Simulation summary

Q: What does r2SCAN+rVV10 give for the (111) surface of LiAl5Te8 [C2]?
A: The γ_surf is 0.52 J m⁻².

Q: What does r2SCAN meta-GGA give for a (11-2) slab of Sn2RhMg [P21/c]?
A: The γ_surf is 0.59 J m⁻².